DFT results

c-boron arsenide, substitutional sulfur impurity at the arsenic site (S_As), q = +1 by HSE06 hybrid DFT -> distance from S to B (the 4 nearest B) 2.02 Å, stretching force constant between S and B (the 4 nearest B) 3.7 eV/Å²
zinc-blende BP (F-43m), S on P's site, charge +1 by DFT (PBEsol) -> distance from S to B (the 4 nearest B) 1.97 Å, stretching force constant between S and B (the 4 nearest B) 5.2 eV/Å²